Relaxed structures from a DFT study of interstitial H near the interface of HfO2 on GaAs(110)

They can include metastable forms and reference structures, such as a clean host or a free molecule. Learned potentials proposed many of the starting structures, and made any amorphous part.

A periodic cell (As48Ga48H5Hf39O78, charge -1), relaxed in r2SCAN:
218
Lattice="11.3358 0 0 0 12.0234 0 -0.0142 0.5917 27.5038" pbc="T T T"
As 7.049 0.114 0.023
Ga 8.169 2.294 0.089
As 6.88 4.415 0.27
As 1.297 0.12 0.357
As 1.396 4.049 0.442
Ga 2.88 2.05 0.458
Ga 8.71 10.375 0.481
Ga 8.528 6.171 0.624
As 7.349 8.318 0.639
Ga 2.697 10.158 0.591
As 1.339 8.077 0.737
Ga 2.689 6.038 0.799
Ga 5.88 0.19 2.231
As 9.828 2.188 2.189
Ga 0.031 0.238 2.425
As 4.34 2.128 2.438
Ga 0.007 4.087 2.442
Ga 5.694 4.192 2.419
As 4.342 10.245 2.397
As 4.351 6.219 2.53
Ga 5.735 8.246 2.509
As 9.979 6.14 2.56
As 9.979 10.251 2.562
Ga 11.283 8.202 2.699
Ga 8.547 2.163 4.309
As 1.451 0.214 4.448
As 7.112 0.172 4.382
As 1.484 4.155 4.412
As 7.107 4.151 4.431
Ga 2.889 10.24 4.418
Ga 2.942 2.163 4.453
Ga 2.874 6.191 4.499
Ga 8.505 6.155 4.508
As 7.134 8.197 4.507
Ga 8.527 10.221 4.519
As 1.483 8.211 4.57
Ga 5.712 0.171 6.398
As 9.947 2.179 6.354
Ga 0.05 4.171 6.401
As 4.274 10.205 6.449
Ga 0.043 0.188 6.472
As 4.294 2.164 6.489
Ga 5.703 4.168 6.451
As 4.296 6.181 6.499
As 9.958 6.177 6.477
Ga 0.037 8.192 6.547
Ga 5.694 8.201 6.483
As 9.966 10.199 6.509
Ga 8.528 2.174 8.368
As 1.476 4.179 8.388
As 7.126 12.177 8.402
Ga 2.864 2.157 8.487
As 7.103 4.173 8.461
Ga 2.884 6.184 8.513
Ga 8.525 6.179 8.47
As 1.463 8.178 8.533
As 7.109 8.197 8.485
Ga 2.856 10.206 8.469
Ga 8.559 10.182 8.519
As 1.428 12.196 8.509
As 9.987 2.184 10.345
Ga 0.075 4.182 10.368
Ga 5.686 12.181 10.386
As 4.248 2.143 10.505
Ga 5.637 4.168 10.451
As 4.266 6.2 10.543
As 9.943 6.159 10.463
Ga 5.656 8.224 10.466
As 4.208 10.207 10.501
As 10.004 10.151 10.532
Ga 0.062 8.132 10.551
Ga 0.039 12.194 10.564
Ga 8.512 2.258 12.267
As 1.53 4.149 12.327
As 7.269 12.175 12.27
As 7.044 4.17 12.435
Ga 8.389 6.197 12.367
As 7.033 8.215 12.462
Ga 8.564 10.116 12.515
Ga 2.741 10.187 12.536
Ga 2.923 2.111 12.615
As 1.44 8.104 12.6
Ga 2.962 6.128 12.675
As 1.37 12.214 12.666
Ga 5.668 12.062 14.013
Ga 11.319 4.494 14.131
As 10.03 2.336 14.211
As 9.655 6.225 14.422
Ga 11.139 8.191 14.442
Ga 5.7 4.13 14.513
Ga 5.657 8.218 14.517
As 4.155 10.191 14.455
As 4.342 2.042 14.608
As 4.324 6.149 14.746
As 9.753 10.202 14.709
Ga 11.115 12.216 14.652
H 8.975 2.429 15.289
O 1.212 5.08 15.341
H 6.611 8.44 15.728
O 6.431 11.586 15.695
O 7.015 4.121 15.94
O 0.365 8.008 16.311
O 0.059 0.671 16.523
Hf 4.389 11.883 16.725
Hf 8.311 5.611 16.757
Hf 1.508 6.241 16.798
O 8.601 7.947 17.237
O 9.037 3.813 17.328
O 6.503 6.284 17.424
Hf 10.224 9.101 17.358
Hf 7.317 11.639 17.441
O 3.041 1.142 17.499
O 5.829 1.17 17.517
O 8.454 1.338 17.538
O 3.187 7.455 17.538
O 2.751 10.704 17.472
Hf 6.878 2.868 17.597
Hf 10.34 2.282 17.684
O 2.809 4.906 17.719
O 5.018 3.753 17.787
O 0.118 5.488 17.926
Hf 4.594 5.904 17.947
O 5.384 10.5 17.999
O 9.044 10.708 18.009
Hf 1.242 12.103 18.081
O 1.008 2.403 18.223
Hf 3.118 2.996 18.379
Hf 3.63 9.204 18.468
O 0.255 10.247 18.569
O 8.656 5.96 18.755
Hf 7.363 7.611 18.924
O 10.554 7.872 19.014
O 10.692 0.829 19.134
O 5.205 7.758 19.185
O 7.191 11.878 19.514
O 7.141 3.221 19.627
Hf 10.508 5.861 19.586
O 10.384 3.49 19.671
O 4.896 5.205 19.898
O 2.181 8.843 19.856
O 7.574 9.34 19.901
Hf 9.17 11.702 19.918
O 1.843 0.64 20.011
O 4.251 2.157 20.001
O 2.148 3.714 20.05
O 3.956 10.441 20.222
Hf 0.203 8.994 20.314
Hf 6.008 10.491 20.441
Hf 0.622 2.359 20.482
O 7.198 6.856 20.803
Hf 5.505 3.419 20.898
O 9.022 1.435 20.982
Hf 8.733 3.47 20.969
O 0.648 6.41 20.952
O 10.325 10.477 21.015
Hf 3.428 0.58 21.233
O 9.403 5.342 21.239
Hf 5.193 6.708 21.253
O 5.413 12.195 21.445
Hf 2.192 5.143 21.529
O 3.236 6.997 21.497
O 10.03 8 21.711
O 5.149 8.736 21.737
Hf 3.075 9.137 21.764
O 0.803 3.692 22.12
O 7.167 4.415 22.083
O 0.109 1.276 22.168
O 4.106 4.317 22.165
O 1.115 8.894 22.241
O 8.252 11.421 22.243
H 6.427 10.37 22.341
O 2.843 1.902 22.552
O 5.955 2.338 22.634
Hf 8.169 6.364 22.552
O 3.093 11.068 22.613
Hf 9.353 9.664 22.732
O 9.267 3.058 22.914
Hf 9.575 0.922 22.982
O 5.911 6.581 23.147
Hf 0.179 7.233 23.074
O 7.778 8.444 23.226
Hf 6.33 12.187 23.238
O 1.691 5.843 23.354
O 9.968 6.068 23.629
Hf 5.827 8.796 23.745
Hf 0.908 2.44 23.777
O 10.239 11.163 23.844
Hf 4.208 3.081 23.887
O 3.557 8.852 23.919
Hf 7.517 3.232 23.998
O 7.814 1.2 24.135
O 10.294 8.605 24.207
O 4.645 1.01 24.363
O 5.583 10.693 24.414
O 7.773 5.393 24.467
Hf 3.485 11.458 24.576
O 10.706 1.482 24.717
O 3.973 5.152 24.669
O 1.767 12.496 24.713
O 2.437 3.261 24.814
O 0.163 4.247 24.944
O 5.843 3.625 24.985
Hf 5.774 5.812 25.136
O 0.952 7.292 25.17
Hf 2.035 5.293 25.278
Hf 9.773 5.102 25.371
O 5.743 7.77 25.437
O 1.011 9.88 25.381
Hf 0.038 11.71 25.446
Hf 2.624 8.574 25.662
O 8.75 3.408 25.793
Hf 10.79 8.597 26.104
O 3.457 10.351 26.33
O 3.196 6.798 26.433
O 9.774 6.791 26.573
O 10.048 10.437 26.631
H 3.901 2.593 26.793
H 6.439 8.838 26.939

A periodic cell (As48Ga48H5Hf39O78, charge -1), relaxed in r2SCAN:
218
Lattice="11.3358 0 0 0 12.0234 0 -0.0142 0.5917 27.5038" pbc="T T T"
Ga 8.168 2.288 0.085
As 1.22 0.124 0.295
As 6.88 4.405 0.265
Ga 2.804 2.063 0.428
As 1.314 4.067 0.424
Ga 8.676 10.373 0.461
Ga 8.496 6.188 0.613
As 7.31 8.328 0.65
Ga 2.597 10.153 0.59
As 1.235 8.088 0.697
Ga 2.609 6.061 0.781
Ga 5.819 0.192 2.193
As 9.796 2.191 2.186
Ga 0.001 0.246 2.395
As 4.287 2.137 2.405
Ga 11.297 4.098 2.446
Ga 5.654 4.195 2.395
As 4.282 10.249 2.369
As 4.302 6.223 2.494
Ga 5.683 8.255 2.502
As 9.948 10.26 2.541
As 9.935 6.148 2.558
Ga 11.239 8.204 2.69
As 7.069 0.179 4.344
Ga 8.506 2.169 4.296
As 1.423 0.222 4.423
Ga 2.914 2.17 4.437
As 1.456 4.161 4.401
As 7.066 4.158 4.415
Ga 2.861 10.249 4.406
Ga 2.848 6.196 4.481
Ga 8.463 6.162 4.5
As 1.457 8.218 4.548
As 7.096 8.207 4.493
Ga 8.491 10.232 4.494
As 9.922 2.188 6.335
Ga 5.69 0.18 6.375
Ga 0.026 4.18 6.391
Ga 5.681 4.176 6.444
As 4.252 10.215 6.432
Ga 0.02 0.198 6.452
As 4.272 2.173 6.472
As 4.277 6.19 6.48
As 9.933 6.186 6.461
Ga 0.015 8.2 6.527
Ga 5.673 8.212 6.476
As 9.943 10.208 6.482
Ga 8.518 2.186 8.358
As 1.462 4.191 8.376
As 7.093 4.184 8.45
As 7.116 12.189 8.372
As 1.411 0.185 8.491
Ga 2.85 2.168 8.475
Ga 2.872 6.195 8.495
Ga 8.516 6.191 8.464
As 1.45 8.188 8.509
As 7.1 8.208 8.47
Ga 2.841 10.218 8.454
Ga 8.549 10.194 8.502
As 9.984 2.202 10.334
Ga 0.074 4.197 10.364
Ga 5.637 4.179 10.446
Ga 5.684 12.193 10.359
As 4.246 2.156 10.489
As 4.266 6.21 10.521
As 9.944 6.175 10.455
Ga 0.066 8.148 10.536
Ga 5.656 8.236 10.456
As 4.208 10.22 10.477
As 10.004 10.163 10.512
Ga 0.036 12.209 10.553
As 7.29 12.188 12.223
Ga 8.514 2.278 12.26
As 1.531 4.164 12.325
As 7.041 4.191 12.438
Ga 8.399 6.21 12.365
As 7.039 8.228 12.449
Ga 8.579 10.124 12.505
Ga 2.764 10.213 12.521
Ga 2.929 2.128 12.603
As 1.464 8.122 12.576
Ga 2.973 6.141 12.653
As 1.378 12.23 12.654
Ga 5.724 12.101 13.988
Ga -0.005 4.501 14.145
As 10.032 2.338 14.209
As 9.669 6.236 14.42
Ga 11.177 8.188 14.422
As 4.2 10.229 14.427
Ga 5.707 4.163 14.531
Ga 5.671 8.234 14.507
As 4.368 2.061 14.585
Ga 11.132 12.223 14.649
As 4.31 6.183 14.74
As 9.787 10.195 14.692
H 8.977 2.414 15.291
O 1.223 5.078 15.359
O 6.546 11.685 15.645
H 6.643 8.431 15.707
O 7.028 4.147 15.957
O 0.424 7.999 16.285
O 0.097 0.695 16.516
Hf 4.417 11.916 16.668
Hf 8.334 5.627 16.768
Hf 1.592 6.251 16.793
O 9.06 3.808 17.321
O 8.646 7.928 17.25
Hf 10.283 9.087 17.332
O 3.084 1.174 17.465
O 5.863 1.177 17.526
O 6.55 6.31 17.478
O 2.829 10.737 17.497
Hf 7.293 11.616 17.451
Hf 6.927 2.868 17.615
O 3.282 7.477 17.621
O 8.507 1.319 17.671
Hf 10.383 2.289 17.686
O 2.887 4.908 17.703
O 5.08 3.768 17.822
O 5.447 10.478 17.8
O 0.216 5.504 17.946
Hf 4.654 5.921 18.011
O 9.027 10.653 17.967
Hf 1.303 12.118 18.067
O 1.071 2.428 18.219
Hf 3.195 3.002 18.378
Hf 3.788 9.271 18.493
O 0.279 10.261 18.511
O 8.714 5.951 18.768
Hf 7.467 7.624 18.984
O 10.623 7.871 18.986
O 10.803 0.838 19.134
O 5.327 7.8 19.255
O 7.139 3.252 19.637
O 10.442 3.482 19.642
Hf 10.573 5.87 19.586
O 7.22 11.778 19.57
Hf 9.277 11.674 19.817
O 2.276 8.998 19.868
O 1.94 0.645 19.99
O 4.344 2.125 20.032
O 2.241 3.731 20.049
O 4.913 5.22 19.957
O 7.774 9.289 20.117
O 4.223 10.422 20.248
Hf 0.284 8.988 20.295
Hf 0.709 2.378 20.442
O 7.249 6.785 20.82
Hf 6.237 10.466 20.756
O 9.019 1.438 20.886
Hf 8.767 3.468 20.911
O 0.709 6.44 20.933
Hf 5.521 3.442 20.963
O 10.416 10.443 20.951
Hf 3.498 0.581 21.247
O 9.475 5.309 21.238
Hf 5.256 6.751 21.28
Hf 2.243 5.167 21.537
O 3.295 7.034 21.473
O 10.044 7.983 21.666
O 5.457 12.127 21.691
Hf 3.137 9.15 21.787
H 8.691 11.487 21.755
O 5.261 8.783 21.868
O 0.143 1.276 22.1
O 0.854 3.7 22.095
O 7.188 4.349 22.09
O 4.103 4.317 22.214
O 1.177 8.872 22.218
O 2.875 1.888 22.554
Hf 8.212 6.279 22.58
Hf 9.183 9.642 22.593
O 3.049 11.068 22.597
O 5.881 2.339 22.736
O 7.109 10.448 22.726
Hf 9.611 0.938 22.834
O 9.273 3.037 22.861
Hf 0.162 7.267 23.039
O 5.894 6.534 23.177
O 7.862 8.179 23.326
O 1.712 5.876 23.352
Hf 6.154 12.247 23.542
O 9.998 6.048 23.654
Hf 0.898 2.432 23.752
Hf 5.953 8.795 23.829
O 10.015 11.157 23.751
Hf 4.196 3.088 23.948
O 3.518 8.813 23.935
O 7.853 1.124 24.011
Hf 7.537 3.199 23.984
O 10.276 8.669 24.101
O 4.493 1.001 24.528
O 7.795 5.322 24.469
O 5.355 10.641 24.492
O 10.645 1.473 24.611
Hf 3.323 11.399 24.601
O 3.975 5.108 24.74
O 1.65 12.516 24.657
O 2.395 3.255 24.817
O 0.149 4.222 24.92
O 5.876 3.589 25.015
Hf 5.794 5.777 25.147
O 0.881 7.303 25.156
Hf 2.006 5.281 25.264
O 0.968 9.925 25.299
Hf 11.242 11.69 25.349
Hf 9.775 5.082 25.39
O 5.8 7.72 25.49
Hf 2.559 8.552 25.642
O 8.767 3.359 25.781
Hf 10.715 8.595 26.007
O 3.133 6.794 26.419
O 3.359 10.317 26.357
O 9.716 6.818 26.544
O 9.971 10.437 26.564
H 3.851 2.649 26.785
H 6.393 8.853 26.957
As 7.014 0.711 27.497

A periodic cell (As48Ga48H5Hf39O78, charge -1), relaxed in r2SCAN:
218
Lattice="11.3358 0 0 0 12.0234 0 -0.0142 0.5917 27.5038" pbc="T T T"
As 7.051 0.122 0
Ga 8.209 2.284 0.091
As 1.248 0.119 0.306
As 6.897 4.381 0.296
Ga 2.833 2.058 0.442
As 1.333 4.051 0.449
Ga 8.694 10.383 0.484
Ga 8.503 6.17 0.633
Ga 2.646 10.158 0.58
As 1.278 8.089 0.722
As 7.339 8.327 0.66
Ga 2.625 6.046 0.802
Ga 5.85 0.194 2.202
As 9.817 2.186 2.194
Ga 0.023 0.242 2.405
As 4.304 2.127 2.421
Ga 5.665 4.183 2.419
As 4.311 10.25 2.37
Ga 11.314 4.092 2.465
As 4.323 6.217 2.505
Ga 5.702 8.249 2.507
As 9.954 6.146 2.566
As 9.965 10.262 2.558
Ga 11.255 8.208 2.702
Ga 8.524 2.166 4.302
As 1.44 0.22 4.429
As 7.087 0.177 4.353
Ga 2.927 2.168 4.449
As 1.472 4.161 4.417
As 7.085 4.155 4.426
Ga 2.877 10.247 4.404
Ga 2.864 6.195 4.49
Ga 8.48 6.161 4.508
As 7.112 8.204 4.498
Ga 8.506 10.23 4.507
As 1.473 8.216 4.555
As 9.938 2.189 6.335
Ga 5.7 0.181 6.376
Ga 0.04 4.182 6.408
As 4.264 10.215 6.43
Ga 0.031 0.196 6.455
As 4.283 2.174 6.477
Ga 5.693 4.176 6.451
As 4.288 6.19 6.488
As 9.946 6.186 6.466
Ga 0.027 8.2 6.532
Ga 5.684 8.211 6.48
As 9.955 10.207 6.489
Ga 8.529 2.19 8.352
As 1.47 4.194 8.395
Ga 2.848 10.218 8.448
As 7.127 12.192 8.366
As 1.421 0.185 8.489
Ga 2.856 2.171 8.476
As 7.101 4.185 8.453
Ga 2.881 6.197 8.506
Ga 8.524 6.191 8.466
As 1.459 8.189 8.51
As 7.108 8.207 8.473
Ga 8.555 10.194 8.504
As 9.994 2.208 10.323
Ga 5.686 12.197 10.345
Ga 0.082 4.206 10.389
Ga 5.641 4.183 10.448
As 4.248 2.16 10.484
As 4.271 6.213 10.532
As 9.945 6.177 10.454
Ga 0.069 8.148 10.532
Ga 5.661 8.238 10.458
As 4.214 10.222 10.466
As 10.008 10.165 10.508
Ga 0.036 12.21 10.547
Ga 8.514 2.281 12.238
As 7.29 12.191 12.201
As 1.537 4.181 12.36
As 7.04 4.19 12.436
Ga 8.402 6.208 12.366
As 7.048 8.232 12.446
Ga 8.584 10.133 12.501
Ga 2.757 10.215 12.501
Ga 2.911 2.129 12.584
As 1.467 8.124 12.564
As 1.372 12.229 12.645
Ga 2.987 6.158 12.677
Ga 5.696 12.105 13.939
As 10.024 2.343 14.179
Ga 0.002 4.516 14.185
As 9.672 6.243 14.412
Ga 11.174 8.202 14.399
As 4.185 10.228 14.409
Ga 5.685 4.161 14.523
Ga 5.687 8.246 14.509
As 4.348 2.057 14.554
Ga 11.114 12.238 14.639
As 9.789 10.198 14.681
As 4.328 6.193 14.763
H 8.953 2.38 15.243
O 1.159 5.09 15.475
O 6.527 11.696 15.586
H 6.669 8.491 15.7
O 6.977 4.109 15.951
O 0.42 8.056 16.257
O 0.078 0.745 16.512
Hf 4.357 11.95 16.617
Hf 8.299 5.57 16.744
Hf 1.445 6.27 16.929
O 9.02 3.709 17.197
O 8.814 7.758 17.32
O 6.499 6.345 17.4
Hf 10.297 9.063 17.355
Hf 7.212 11.559 17.395
O 3.098 1.231 17.469
O 5.86 1.179 17.468
O 2.738 10.785 17.481
Hf 6.903 2.855 17.634
O 3.172 7.53 17.622
Hf 10.39 2.353 17.675
O 5.36 10.502 17.734
O 8.562 1.245 17.78
O 5.073 3.792 17.828
O 2.83 4.966 17.78
O 8.942 10.58 17.836
O -0.001 5.582 18.022
Hf 4.604 5.996 18.006
Hf 1.304 12.231 18.06
O 1.092 2.5 18.199
Hf 3.202 3.057 18.403
Hf 3.712 9.308 18.486
O 8.549 5.628 18.732
O 0.057 10.532 18.668
Hf 7.465 7.472 18.992
O 11.046 8.034 18.973
O 10.849 0.967 19.16
O 5.172 7.716 19.267
O 7.225 11.79 19.5
Hf 9.312 11.77 19.547
O 7.113 3.187 19.675
O 10.381 3.418 19.666
Hf 10.36 6.162 19.657
H 9.096 7.528 19.842
O 2.184 9.175 19.893
O 7.549 9.247 19.876
O 1.935 0.688 19.994
O 4.863 5.199 19.974
O 4.334 2.146 20.051
O 2.242 3.734 20.086
O 4.236 10.412 20.223
Hf 0.694 2.419 20.44
Hf 0.208 9.298 20.394
Hf 6.279 10.494 20.688
Hf 8.76 3.434 20.898
O 7.136 6.744 20.874
O 8.903 1.285 20.961
Hf 5.506 3.459 20.986
O 0.602 6.328 21.076
O 10.079 10.694 21.08
Hf 3.491 0.604 21.252
O 9.367 5.33 21.253
Hf 5.168 6.758 21.275
O 3.209 7.08 21.459
Hf 2.198 5.167 21.556
O 10.149 8.154 21.649
O 5.415 12.14 21.66
Hf 3.144 9.188 21.754
O 5.265 8.809 21.896
O 0.158 1.271 22.095
O 0.856 3.688 22.137
O 7.185 4.328 22.138
O 4.099 4.312 22.268
O 1.172 8.948 22.26
O 7.523 10.869 22.386
O 2.892 1.879 22.609
Hf 8.111 6.248 22.599
O 3.054 11.076 22.591
Hf 9.195 9.603 22.726
Hf 9.646 0.905 22.831
O 5.907 2.326 22.752
O 9.301 3.002 22.836
Hf 0.201 7.264 23.038
O 5.825 6.511 23.221
O 7.739 8.266 23.3
O 1.764 5.896 23.398
Hf 6.244 12.283 23.444
O 9.963 6.1 23.618
Hf 0.93 2.416 23.754
O 10.027 11.157 23.795
Hf 5.804 8.649 23.918
Hf 4.207 3.059 23.98
Hf 7.576 3.183 23.999
O 3.537 8.818 23.962
O 7.909 1.147 24.06
O 10.232 8.619 24.179
O 5.519 10.603 24.325
O 4.575 0.968 24.538
O 7.787 5.328 24.496
O 10.689 1.462 24.614
Hf 3.402 11.4 24.576
O 1.7 12.453 24.678
O 3.984 5.046 24.82
O 2.4 3.223 24.856
O 0.159 4.243 24.909
O 5.91 3.546 25.037
Hf 5.795 5.694 25.211
O 0.869 7.293 25.175
Hf 2.008 5.262 25.295
O 0.946 9.89 25.336
Hf 9.794 5.114 25.365
Hf 11.278 11.689 25.39
O 5.713 7.637 25.587
Hf 2.537 8.549 25.663
O 8.807 3.387 25.789
Hf 10.72 8.589 26.071
O 3.403 10.322 26.327
O 3.106 6.789 26.432
O 9.728 6.797 26.573
O 9.994 10.446 26.603
H 3.882 2.633 26.8
H 6.422 8.879 26.969

A periodic cell (As48Ga48H5Hf39O78, charge +1), relaxed in HSE06:
218
Lattice="11.3358 0 0 0 12.0234 0 -0.0142 0.5917 27.5038" pbc="T T T"
As 7.052 0.143 0.014
Ga 8.192 2.313 0.135
As 1.305 0.141 0.349
As 6.877 4.422 0.265
Ga 2.877 2.082 0.446
As 1.371 4.07 0.429
Ga 8.706 10.411 0.495
Ga 8.504 6.199 0.635
Ga 2.718 10.184 0.576
As 1.357 8.102 0.73
As 7.342 8.352 0.651
Ga 2.684 6.047 0.793
Ga 5.873 0.21 2.223
As 9.828 2.203 2.191
Ga 0.032 0.249 2.422
As 4.326 2.141 2.431
Ga 11.33 4.111 2.446
Ga 5.675 4.201 2.42
As 4.34 10.265 2.394
As 4.343 6.233 2.524
Ga 5.723 8.263 2.519
As 9.966 6.16 2.558
As 9.975 10.269 2.564
Ga 11.274 8.22 2.698
Ga 8.533 2.172 4.309
As 1.441 0.227 4.445
As 7.099 0.183 4.372
Ga 2.929 2.174 4.45
As 1.473 4.165 4.407
As 7.098 4.162 4.423
Ga 2.876 10.253 4.412
Ga 2.862 6.199 4.496
Ga 8.492 6.168 4.51
As 7.123 8.208 4.512
Ga 8.514 10.233 4.521
As 1.477 8.221 4.563
As 9.935 2.185 6.347
Ga 5.696 0.176 6.388
Ga 0.036 4.176 6.396
Ga 5.689 4.173 6.444
As 4.26 10.211 6.442
Ga 0.027 0.193 6.466
As 4.281 2.17 6.484
As 4.285 6.185 6.496
As 9.947 6.181 6.474
Ga 0.023 8.196 6.538
Ga 5.678 8.207 6.485
As 9.955 10.203 6.507
Ga 8.511 2.175 8.354
As 1.464 4.179 8.385
As 7.115 12.176 8.39
Ga 2.849 2.157 8.481
As 7.089 4.173 8.455
Ga 2.87 6.183 8.508
Ga 8.508 6.179 8.461
As 1.45 8.175 8.524
As 7.095 8.196 8.488
Ga 2.838 10.205 8.458
Ga 8.542 10.181 8.513
As 1.414 12.196 8.503
As 9.971 2.18 10.334
Ga 0.059 4.177 10.36
Ga 5.622 4.162 10.439
Ga 5.672 12.171 10.365
As 4.24 2.136 10.502
As 4.257 6.196 10.545
As 9.926 6.151 10.458
Ga 0.045 8.122 10.534
Ga 5.643 8.223 10.467
As 9.994 10.143 10.527
As 4.194 10.202 10.492
Ga 0.019 12.19 10.546
Ga 8.489 2.24 12.246
As 1.521 4.136 12.324
Ga 8.367 6.19 12.349
As 7.261 12.153 12.251
As 7.027 4.158 12.436
As 7.015 8.208 12.479
Ga 8.562 10.098 12.507
Ga 2.725 10.177 12.51
Ga 2.91 2.096 12.597
As 1.43 8.093 12.587
As 1.363 12.205 12.647
Ga 2.946 6.116 12.66
Ga 5.647 12.025 13.971
Ga 11.3 4.443 14.117
As 10.005 2.302 14.194
As 9.67 6.222 14.392
Ga 11.157 8.193 14.436
Ga 5.666 4.091 14.49
Ga 5.632 8.211 14.525
As 4.12 10.179 14.451
As 4.328 1.998 14.604
Ga 11.152 12.216 14.633
As 9.772 10.211 14.718
As 4.3 6.127 14.762
H 8.955 2.379 15.277
O 1.119 4.957 15.422
O 6.381 11.537 15.693
H 6.552 8.436 15.773
O 6.999 4.08 15.953
O 0.388 7.981 16.323
O 0.109 0.698 16.529
Hf 8.322 5.508 16.643
Hf 4.398 11.884 16.686
Hf 1.515 6.19 16.783
O 8.596 8.057 17.212
O 9.104 3.802 17.267
Hf 10.278 9.118 17.337
O 6.519 6.277 17.392
O 2.745 10.704 17.442
Hf 7.374 11.687 17.36
O 3.091 1.132 17.535
O 5.876 1.17 17.486
O 8.512 1.347 17.559
Hf 10.423 2.307 17.644
Hf 6.896 2.855 17.629
O 3.178 7.409 17.586
O 2.857 4.859 17.664
O 5.059 3.759 17.858
Hf 4.592 5.876 17.904
O 0.212 5.501 18.035
O 9.036 10.682 17.976
O 5.391 10.541 18.082
Hf 1.288 12.141 18.09
O 1.066 2.431 18.227
Hf 3.156 2.988 18.404
Hf 3.531 9.186 18.467
O 8.685 5.954 18.637
O 0.209 10.308 18.622
Hf 7.413 7.533 18.74
O 10.516 7.918 19.041
O 10.754 0.88 19.117
O 5.262 7.917 19.158
O 7.248 11.818 19.447
O 7.164 3.232 19.639
Hf 10.514 5.915 19.609
O 10.393 3.456 19.684
Hf 9.267 11.734 19.794
O 4.94 5.327 19.906
O 2.119 8.851 19.863
O 1.884 0.694 20.026
O 4.324 2.153 20.041
O 7.643 9.322 20.039
O 2.214 3.765 20.051
O 3.845 10.492 20.176
Hf 5.9 10.531 20.181
Hf 0.151 9.047 20.365
Hf 0.683 2.413 20.493
O 7.278 6.953 20.744
H 7.652 8.702 20.791
Hf 5.514 3.509 20.922
O 8.925 1.321 21.016
Hf 8.754 3.424 20.964
O 0.641 6.451 20.983
O 10.222 10.55 21.071
Hf 3.467 0.603 21.242
O 9.369 5.333 21.192
Hf 5.251 6.904 21.161
Hf 2.229 5.204 21.543
O 3.306 7.093 21.485
O 5.448 11.975 21.491
O 10.017 8.059 21.724
O 5.262 8.967 21.721
Hf 3.066 9.2 21.781
O 0.066 1.344 22.14
O 0.862 3.738 22.113
O 7.185 4.414 22.085
O 4.078 4.305 22.169
O 1.107 8.941 22.247
Hf 8.166 6.354 22.54
O 7.986 11.281 22.52
O 2.84 1.895 22.563
O 5.91 2.317 22.581
O 3.057 11.104 22.611
Hf 9.313 9.689 22.816
O 9.279 3.038 22.883
Hf 9.555 0.895 22.995
O 5.887 6.625 23.079
Hf 0.173 7.269 23.095
O 7.729 8.444 23.189
Hf 6.329 12.331 23.292
O 1.725 5.915 23.35
O 9.955 6.084 23.598
Hf 0.889 2.464 23.768
Hf 5.788 8.721 23.815
O 10.252 11.187 23.841
Hf 4.187 3.09 23.891
O 3.558 8.834 23.898
Hf 7.592 3.288 24.045
O 7.843 1.278 24.176
O 10.259 8.611 24.24
O 5.584 10.681 24.178
O 4.641 1.036 24.419
O 7.771 5.439 24.462
Hf 3.466 11.491 24.566
O 10.692 1.493 24.695
O 3.98 5.132 24.684
O 1.757 12.521 24.704
O 2.414 3.284 24.797
O 5.865 3.622 24.936
O 0.162 4.294 24.915
Hf 5.776 5.769 25.16
O 0.921 7.315 25.166
Hf 2.031 5.309 25.279
Hf 9.798 5.169 25.385
O 0.997 9.904 25.376
O 5.733 7.72 25.476
Hf 0.043 11.739 25.47
Hf 2.593 8.589 25.665
O 8.778 3.482 25.791
Hf 10.781 8.634 26.142
O 3.476 10.365 26.283
O 3.167 6.812 26.408
O 9.765 6.838 26.587
O 10.048 10.476 26.633
H 3.899 2.648 26.772
H 6.429 8.892 26.958
